First-principles data

Formula & Symmetry & Method & Remark & Energy of mixing from La2Rh2Au and La2Ir2Au in the Cmmm structure [meV/atom] \\
\hline
La2IrRhAu & Pm & r2SCAN+SOC & doubtful: it includes the strain energy of another functional's geometry & 4.049 \\